DFT results

We ran ωB97X-D3(BJ) on gaseous ZnEt(NEt2) (name: (diethylamido)(ethyl)zinc) and found that its zero-point energy EZP is 5.545 eV. When gaseous TiCl2Br (name: bromodichlorotitanium) is calculated with ωB97X-D3(BJ), the zero-point energy EZP is 0.096 eV. We ran ωB97X-D3(BJ) on gaseous MoO2Cl(OH)⁻ (doublet, anion of: chloro(hydroxo)dioxomolybdenum) and found that its zero-point energy EZP is 0.564 eV, its harmonic frequency of the softest vibrational mode is 150 cm-1 and its largest harmonic wavenumber is 3845 cm-1. When gaseous CrBr4 (name: chromium tetrabromide) is calculated with ωB97X-D3(BJ), the zero-point energy EZP is 0.115 eV, the harmonic frequency of the softest vibrational mode is 73 cm-1 and the largest harmonic wavenumber is 400 cm-1. When gaseous HfCl3I (name: trichloroiodohafnium) is calculated with ωB97X-D3(BJ), the zero-point energy EZP is 0.117 eV, the harmonic frequency of the softest vibrational mode is 74 cm-1 and the largest harmonic wavenumber is 405 cm-1. When gaseous Sn(SiCl3)Cl3⁺ (doublet, cation of: trichloro(trichlorosilyl)tin) is calculated with ωB97X-D3(BJ), the zero-point energy EZP is 0.276 eV, the harmonic frequency of the softest vibrational mode is 22 cm-1 and the largest harmonic wavenumber is 705 cm-1. We ran ωB97X-D3(BJ) on gaseous IrH(PF3)⁺ (doublet, cation of: hydrido(trifluorophosphine)iridium) and found that its zero-point energy EZP is 0.519 eV, its harmonic frequency of the softest vibrational mode is 140 cm-1 and its largest harmonic wavenumber is 2450 cm-1. When gaseous PtCl2(CO) (name: carbonyldichloroplatinum) is calculated with ωB97X-D3(BJ), the zero-point energy EZP is 0.297 eV, the harmonic frequency of the softest vibrational mode is 54 cm-1 and the largest harmonic wavenumber is 2244 cm-1. When gaseous SbH2Br⁻ (doublet, anion of: bromodihydridoantimony) is calculated with ωB97X-D3(BJ), the zero-point energy EZP is 0.339 eV. When gaseous TiBr⁺ (triplet, cation of: titanium monobromide) is calculated with ωB97X-D3(BJ), the zero-point energy EZP is 0.024 eV and the harmonic vibrational frequency is 382 cm-1. We ran ωB97X-D3(BJ) on gaseous Ni(CO)3 (name: tricarbonylnickel) and found that its zero-point energy EZP is 0.640 eV, its harmonic frequency of the softest vibrational mode is 58 cm-1 and its largest harmonic wavenumber is 2222 cm-1. We ran ωB97X-D3(BJ) on gaseous GaMe(NMe2) (name: (dimethylamido)(methyl)gallium) and found that its zero-point energy EZP is 3.204 eV. We ran ωB97X-D3(BJ) on gaseous BH(AsH3)⁻ (doublet, rearranged, anion of: (arsine)hydridoboron) and found that its zero-point energy EZP is 0.885 eV, its harmonic frequency of the softest vibrational mode is 85 cm-1 and its largest harmonic wavenumber is 2555 cm-1. When gaseous NbI4 (name: niobium tetraiodide) is calculated with ωB97X-D3(BJ), the zero-point energy EZP is 0.079 eV, the harmonic frequency of the softest vibrational mode is 23 cm-1 and the largest harmonic wavenumber is 302 cm-1. When gaseous GaF2(OH)⁻ (doublet, anion of: difluoro(hydroxo)gallium) is calculated with ωB97X-D3(BJ), the zero-point energy EZP is 0.441 eV, the harmonic frequency of the softest vibrational mode is 144 cm-1 and the largest harmonic wavenumber is 3871 cm-1. When gaseous TeO(OH)2⁻ (doublet, anion of: dihydroxooxotellurium) is calculated with ωB97X-D3(BJ), the zero-point energy EZP is 0.766 eV, the harmonic frequency of the softest vibrational mode is 96 cm-1 and the largest harmonic wavenumber is 3851 cm-1. We ran ωB97X-D3(BJ) on gaseous ZrCp(NMe2)2⁻ (singlet, anion of: (cyclopentadienyl)bis(dimethylamido)zirconium) (remark: a ground state's spin is unsure; more diffuse functions might bind the anion more; the ion is at best metastable) and found that its zero-point energy EZP is 6.650 eV. When gaseous FeBr2(CO)4⁺ (doublet, cation of: dibromotetracarbonyliron) is calculated with ωB97X-D3(BJ), the zero-point energy EZP is 1.001 eV. When gaseous CoF2Cl⁻ (quartet, anion of: chlorodifluorocobalt) is calculated with ωB97X-D3(BJ), the zero-point energy EZP is 0.107 eV. We ran ωB97X-D3(BJ) on gaseous NbOBr2⁻ (triplet, anion of: dibromooxoniobium) and found that its zero-point energy EZP is 0.111 eV. We ran ωB97X-D3(BJ) on gaseous Mo(NMe2)2⁺ (quartet, cation of: bis(dimethylamido)molybdenum) and found that its zero-point energy EZP is 4.482 eV. We ran ωB97X-D3(BJ) on gaseous Cu(O2CH)⁺ (doublet, cation of: (formato)copper) and found that its zero-point energy EZP is 0.636 eV, its harmonic frequency of the softest vibrational mode is 342 cm-1 and its largest harmonic wavenumber is 3183 cm-1. When gaseous GeMe2⁻ (doublet, anion of: dimethylgermanium) is calculated with ωB97X-D3(BJ), the zero-point energy EZP is 1.908 eV. We ran ωB97X-D3(BJ) on gaseous TaCl5(NH3)⁻ (doublet, anion of: amminepentachlorotantalum) and found that its zero-point energy EZP is 1.219 eV. When gaseous GaH2(NHtBu) (name: (tert-butylamido)dihydridogallium) is calculated with ωB97X-D3(BJ), the zero-point energy EZP is 4.162 eV. When gaseous TaH2F3⁺ (doublet, rearranged, cation of: trifluorodihydridotantalum) is calculated with ωB97X-D3(BJ), the zero-point energy EZP is 0.563 eV, the harmonic frequency of the softest vibrational mode is 120 cm-1 and the largest harmonic wavenumber is 4136 cm-1. When gaseous MoCl5(SMe2)⁻ (triplet, anion of: pentachloro(dimethyl sulfide)molybdenum) is calculated with ωB97X-D3(BJ), the zero-point energy EZP is 2.308 eV. We ran ωB97X-D3(BJ) on gaseous IrOBr2⁺ (singlet, cation of: dibromooxoiridium) and found that its zero-point energy EZP is 0.137 eV. We ran ωB97X-D3(BJ) on gaseous Co(O)H2 (name: dihydridooxocobalt) (remark: a species has a lower, rearranged form; the neutral has a lower form) and found that its zero-point energy EZP is 0.435 eV. When gaseous ReO3⁻ (singlet, anion of: rhenium trioxide) is calculated with ωB97X-D3(BJ), the zero-point energy EZP is 0.231 eV. When gaseous GeH3(SH)⁺ (doublet, cation of: (sulfanyl)germane) is calculated with ωB97X-D3(BJ), the zero-point energy EZP is 0.874 eV, the harmonic frequency of the softest vibrational mode is 133 cm-1 and the largest harmonic wavenumber is 2690 cm-1. When gaseous ZnCl(NH2) (name: amidochlorozinc) is calculated with ωB97X-D3(BJ), the zero-point energy EZP is 0.705 eV, the harmonic frequency of the softest vibrational mode is 133 cm-1 and the largest harmonic wavenumber is 3671 cm-1.